Calculated properties

Compound, Space group, System, Method, Result
LiOH, P4/nmm, "+2% biaxial strain in the (001) plane, other dimensions held", PET-OMat-S+D3(BJ) (machine-learned potential), total energy per atom referenced to zero strain 2.076 meV/atom; mean biaxial stress (tension positive) 1.811 GPa
Cd₂Zn₂S₃Se, P3m1, (0001)-plane biaxial strain: +1.5%, PBEsol, total energy per atom referenced to zero strain 3.144 meV/atom; mean biaxial stress (tension positive) 1.630 GPa
AgCu5Sn2, Pm, +3% biaxial strain in the (100) plane, PBEsol, lattice parameter along the a axis 7.101 Å; lattice parameter b 4.432 Å; lattice constant c 7.702 Å; theoretical density 9.173 g/cm^3; avg. NN distance r_NN 2.613 Å; shortest Sn nearest-neighbour distance 2.638 Å
O3-NaCoO₂, -, 5 GPa, MACE-MPA-0 (machine-learned potential), V/N 10 A^3/atom
Al₂AsSb, P-4m2, -, RPBE, bulk modulus B 54 GPa
zinc blende SiGe, -, -1% axial strain in the [111] direction, LDA, computed direct band gap 1.361 eV
strontium zirconium oxide SrZrO₃, R3m, -, PBE0@PBE, computed direct band gap 6.450 eV
copper aluminum chromium sulfide CuAlCr₄S₈, F-43m, 9 GPa, PBE, net magnetic moment μ 0.9 μB/atom
indium gallium aluminum antimonide In₃GaAl₂Sb₆, P-4m2, -, r2SCAN, V/N 32 A^3/atom
indium gallium aluminum nitride InGaAl₄N₆, P3m1, "(0001) in-plane biaxial strain of +1.5%, no out-of-plane cell relaxation", PBEsol, hole eff. mass (directional harmonic avg.) 0.764 m₀; total energy per atom referenced to zero strain 6.753 meV/atom; mean biaxial stress (tension positive) 6.322 GPa
yttrium magnesium zinc sulfide Y₄MgZnS₈, F-43m, +0.75% axial strain in the [111] direction, HSE06@PBE, computed VBM–CBM gap 2.2 eV
strontium lead zirconium oxide SrPbZr₂O₆, Pmm2, cell parameters taken from BaPbZr₂O₆, PBE, avg. NN distance r_NN 2.175 Å; average distance from the Sr site to its 12 nearest neighbors 2.967 Å